Calculated properties

DFT (PBEsol) run on Ta8Hg (I4/mmm) finished: elastic constant C33 = 276.7 GPa, elastic constant C44 = 92.58 GPa, Poisson's ratio (Hill average) = 0.396
r2SCAN meta-GGA run on Li2InGaSe4 (I-4), at a pressure of 8 GPa finished: calculated smallest direct gap = 2.824 eV
optB86b-vdW run on Ru3Sb2 (P-3m1) finished: energy of formation = 0.23 eV/atom
DFT (PBEsol) run on IrTaO4 (I41md) (remark: without LO-TO splitting) finished: top optical phonon = 848 cm-1